monoclinic VS₄I (space group C2/c) was studied in DFT (r2SCAN), where its net spin moment equals 0.00 μ_B/atom.

BeAl2O4 (space group Pnma) was studied in hybrid DFT (HSE06), where its net spin moment equals 0.00 μ_B/atom.

Within r2SCAN+rVV10, tetragonal ScTiO (space group P4/nmm) is found to have a net spin moment of 0.00 μ_B/atom.

Within DFT (r2SCAN), tetragonal Cr₄Ni₁₅Ga (space group I4/m) is found to have a net spin moment of 0.06 μ_B/atom.

orthorhombic Y₂WO₆ (space group P2₁2₁2₁) was studied in DFT (r2SCAN), where its net spin moment equals 0.00 μ_B/atom.

Within DFT (r2SCAN), tetragonal Ba₂ScPt₇As₃ (space group I4̄m2) is found to have a net spin moment of 0.00 μ_B/atom.

Within DFT (r2SCAN), monoclinic Ca₂Rh₃Ga₉ (space group C2/c) is found to have a net spin moment of 0.00 μ_B/atom.

orthorhombic CaAgAsO₄ (space group Cmcm) was studied in r2SCANh, where its net spin moment equals 0.00 μ_B/atom.

CsHgBr2Cl (space group P4/mmm) was studied in r2SCAN+rVV10, where its net spin moment equals 0.00 μ_B/atom.

Within DFT (r2SCAN), Ag18Bi5WSe18 (space group P1) is found to have a net spin moment of 0.00 μ_B/atom.

Within HSE06+D3, orthorhombic ordered CdTe₀.₂₅Se₀.₇₅ (space group Pmm2) is found to have a net spin moment of 0.00 μ_B/atom.

Within hybrid DFT (HSE06), karrooite (MgTi2O5) (space group Cmcm) is found to have a net spin moment of 0.00 μ_B/atom.

Within r2SCAN+rVV10, tetragonal ordered ZnSe₀.₂₅S₀.₇₅ (space group I4̄2m) is found to have a net spin moment of 0.00 μ_B/atom.

ScTe (space group Fm-3m) was studied in r2SCAN+rVV10, where its net spin moment equals 0.00 μ_B/atom.

tetragonal Sr₃Ga₂O₆ (space group I4/mmm) was studied in r2SCAN+U, where its net spin moment equals 0.00 μ_B/atom.

Within DFT (r2SCAN), hexagonal Lu₂CBi (space group P6₃/mmc) is found to have a net spin moment of 0.00 μ_B/atom.

monoclinic La₂MnTiO₆ (space group P2₁/c) was studied in r2SCAN+U, where its net spin moment equals 0.00 μ_B/atom.

Li3W2N5 (space group I41) was studied in DFT (r2SCAN), where its net spin moment equals 0.00 μ_B/atom.

Within r2SCAN+D4, tetragonal Nb₃Se₂ (space group I4/mmm) is found to have a net spin moment of 0.00 μ_B/atom.

LuNi4B (space group P6/mmm) was studied in r2SCAN+rVV10, where its net spin moment equals 0.00 μ_B/atom.

Y4GaTe3 (space group Cmmm) was studied in DFT (r2SCAN), where its net spin moment equals 0.00 μ_B/atom.

Within r2SCAN+rVV10, triclinic Na₁₅Ba₁₂HfAs₁₆ (space group P1) is found to have a net spin moment of 0.00 μ_B/atom.

Within DFT (r2SCAN), cubic Hf₇Pd₁₆AgSn₈ (space group Fm3̄m) is found to have a net spin moment of 0.00 μ_B/atom.

Within DFT (PBEsol), rhombohedral Bi₃Te₄ (space group R3̄m) is found to have a net spin moment of 0.00 μ_B/atom.